Simulation summary

DFT (r2SCAN) gives W2MoO9 (Cmmm) (-2.25% biaxial strain in (001), no Poisson relaxation) (remark: doubtful) a direction-averaged hole mass m_h (harmonic mean) of 1.799 mₑ.